Task: estimate the r2SCAN result for Mg3W5Ag2 in P4/nmm.
Answer: volume 17.2 Å³/atom